Q: What does rev-vdW-DF2 give for Ga₂CdSiO₆ (space group P6̄m2, hexagonal) (using the ZnGa₂SiO₆ cell parameters)?
A: The theoretical electronic band gap is 0.0 eV.